Computed values

r2SCAN gives InScB2Sb4 [I-42m] a mass density of 5.622 g/cm3, a mean nearest-neighbour distance of 2.440 Å, a unit-cell parameter a of 5.357 Å, a length of lattice vector c of 13.76 Å and a ⟨dNN⟩ (Sb site, 2-fold coordination) of 2.300 Å. r2SCAN gives half-Heusler CoNbSb a mass density of 8.673 g/cm3, a mean nearest-neighbour distance of 2.572 Å, a unit-cell parameter a of 5.940 Å and a ⟨dNN⟩ (Nb site, 4-fold coordination) of 2.572 Å. In the lab, CoNbSb (F-43m) shows a density of 8.844 g/cm³ (half-Heusler, polycrystal, from lattice constant, hot pressed at 900 C, X-ray density) and a = 5.901 Å (half-Heusler, polycrystal, hot pressed at 900 C, trace Nb3Sb, X-ray diffraction). r2SCAN gives Ga4PBi3 [R3m] a mass density of 6.721 g/cm3, a mean nearest-neighbour distance of 2.598 Å, a unit-cell parameter a of 4.338 Å, a length of lattice vector c of 42.61 Å and a ⟨dNN⟩ (Bi site, 4-fold coordination) of 2.708 Å. r2SCAN+D3(BJ) predicts that GaPSiSe [P3m1] has a mass density of 3.861 g/cm3, a mean nearest-neighbour distance of 2.349 Å, a unit-cell parameter a of 3.624 Å, a length of lattice vector c of 7.854 Å and a ⟨dNN⟩ (Se site, 3-fold coordination) of 2.414 Å. r2SCAN gives ScGa5N6 [P3m1] a mass density of 5.569 g/cm3, a mean nearest-neighbour distance of 1.961 Å, a unit-cell parameter a of 3.231 Å, a length of lattice vector c of 15.76 Å and a ⟨dNN⟩ (Ga site, 4-fold coordination) of 1.962 Å. r2SCAN gives CaZnGa4O8 [F-43m] a mass density of 5.462 g/cm3, a mean nearest-neighbour distance of 2.007 Å, a unit-cell parameter a of 8.541 Å, an average distance from Zn to its 4 nearest neighbors of 2.028 Å and an average distance from Ca to its 4 nearest neighbors of 2.121 Å. r2SCAN predicts that Na4H2O2BrCl [Pm] has a mass density of 2.527 g/cm3, a mean nearest-neighbour distance of 1.857 Å, a unit-cell parameter a of 6.129 Å, a lattice parameter b of 3.697 Å, a length of lattice vector c of 7.340 Å and a conventional unit cell angle β of 107.5 degrees. r2SCAN gives Si2Ge3 [R3m] a mass density of 4.211 g/cm3, a mean nearest-neighbour distance of 2.398 Å, a unit-cell parameter a of 3.941 Å, a length of lattice vector c of 48.22 Å and a ⟨dNN⟩ (Si site, 4-fold coordination) of 2.401 Å. r2SCAN predicts that LiAuMoSe4 [I-4] has a mass density of 5.351 g/cm3, a mean nearest-neighbour distance of 2.401 Å, a unit-cell parameter a of 5.866 Å, a length of lattice vector c of 11.10 Å and a ⟨dNN⟩ (Au site, 4-fold coordination) of 2.578 Å. r2SCAN gives silver metaphosphate [C2/m] a mass density of 5.684 g/cm3, a mean nearest-neighbour distance of 1.821 Å, a unit-cell parameter a of 4.652 Å, a lattice parameter b of 7.875 Å, a length of lattice vector c of 6.397 Å and a conventional unit cell angle β of 111.3 degrees. HSE06 predicts that MgHgSiGeAs4 [I-4] has a mass density of 5.336 g/cm3, a mean nearest-neighbour distance of 2.440 Å, a unit-cell parameter a of 5.920 Å, a length of lattice vector c of 11.11 Å, an average distance from Si to its 4 nearest neighbors of 2.364 Å and an average distance from Ge to its 4 nearest neighbors of 2.443 Å. r2SCAN predicts that HfRu2As2 [I4/mmm] has a mass density of 10.80 g/cm3, a mean nearest-neighbour distance of 2.533 Å, a unit-cell parameter a of 4.094 Å, a length of lattice vector c of 9.730 Å and a ⟨dNN⟩ (As site, 5-fold coordination) of 2.392 Å. PBEsol predicts that ordered In0.5Ga0.5S [I4/mcm] has a mass density of 4.642 g/cm3, a mean nearest-neighbour distance of 2.445 Å, a unit-cell parameter a of 7.776 Å, a length of lattice vector c of 5.885 Å and a ⟨dNN⟩ (Ga site, 4-fold coordination) of 2.285 Å. r2SCAN gives MgCd4Se5 [I-4] a mass density of 5.098 g/cm3, a mean nearest-neighbour distance of 2.614 Å, a unit-cell parameter a of 9.636 Å, a length of lattice vector c of 6.096 Å and a ⟨dNN⟩ (Se site, 4-fold coordination) of 2.639 Å. r2SCAN gives Al3Sn [Pm-3m] a mass density of 4.396 g/cm3, a mean nearest-neighbour distance of 2.987 Å, a unit-cell parameter a of 4.225 Å and a ⟨dNN⟩ (Sn site, 12-fold coordination) of 2.987 Å. r2SCAN predicts that SiGe3 [R-3m] has a mass density of 4.626 g/cm3, a mean nearest-neighbour distance of 2.412 Å, a unit-cell parameter a of 3.967 Å, a length of lattice vector c of 38.86 Å and a ⟨dNN⟩ (Si site, 4-fold coordination) of 2.403 Å.